With r2SCAN, we obtain for MoTiTa2C2 in P3m1 a volume of 13.3 Å³ per atom.
With SCAN, we obtain for Zr3C2 in R3m (remark: doubtful) a density of states within about 0.2 eV of the Fermi level of 0.421 states/eV per atom.
Calculations on InTlMg2H6 in P4/mmm ((100) biaxial strain, ε_∥ = +3.6%, ε_⊥ = 0) with PBE yield a mean distance to the nearest neighbour of 2.212 Å, a shortest distance from In to its first shell of neighbours of 2.874 Å and a longest distance from In to its first shell of neighbours of 2.926 Å.
Calculations on IrW3Ti4Si8 in Pm (+2% [010] uniaxial strain) with PBEsol yield a volume of 14.2 Å³ per atom.
With rigid-ion Morse (force field), we obtain for Co3MgO4 in Pm a bulk modulus of 117 GPa.
With r2SCAN, we obtain for Al3Ga2InN6 in P3m1 a calculated band gap of 1.58 eV.
Calculations on ZrHfSi2O8 in I-4m2 with PBEsol yield a lattice constant a of 6.590 Å, a lattice constant c of 5.973 Å, a density of 5.812 g/cm³, a mean distance to the nearest neighbour of 1.713 Å, a shortest distance from Si to its first shell of neighbours of 1.632 Å and a longest distance from Si to its first shell of neighbours of 1.633 Å.
With r2SCAN, we obtain for Sn2Ba2O5Te in I422 (at 2 gigapascals) a volume of 17.5 Å³ per atom.
With LDA, we obtain for Cd3SnSe3Te in P4mm a volume of 24.0 Å³ per atom.
With MACE-MPA-0 (machine-learned potential), we obtain for AlYBN3 in P3m1 a volume of 11.4 Å³ per atom.
With LAK, we obtain for ThNi2Ge2 in I4/mmm (+1.5% biaxial strain in the (001) plane) a density of states within about 0.2 eV of the Fermi level of 0.506 states/eV per atom.
Calculations on HfGe2SiO8 in C2 with PBE (remark: without LO-TO splitting) yield a highest zone-center phonon frequency of 1022 cm⁻¹.